First-principles data

Within HSE06, Cl on C's site next to N on C's site in 4H-SiC (P63mc) (4H polytype, charge -1, spin 1/2, on the hexagonal site of C and the hexagonal site of C, about C1 symmetry, nucleus: C with 4 Si at 1.84 to 1.90 Å, 1.84 Å from the atom with the most spin) is found to have a carbon-13 contact hyperfine coupling of 28.9 MHz, a ¹³C anisotropic hyperfine parameter b (A∥ = a + 2b) of 1.92 MHz, a spin density integrated over the atom's Voronoi cell of 0.032 electrons, a PAW-sphere s spin population of the atom of 0.004 electrons and a p-projected spin magnetization within the atom's PAW sphere of 0.004 electrons. Within PBEsol on HSE06 geometries, Se on C's site in C (Fd-3m) (charge -1, spin 1/2, about Cs symmetry, nucleus: C with 4 C at 1.53 to 1.57 Å, 3.07 Å from the atom with the most spin, mean of 2 alike) (remark: this charge is never the stable one; probably depends on the cell's size) is found to have a carbon-13 contact hyperfine coupling of 31.1 MHz, a ¹³C anisotropic hyperfine parameter b (A∥ = a + 2b) of 0.76 MHz and a spin density integrated over the atom's Voronoi cell of 0.010 electrons.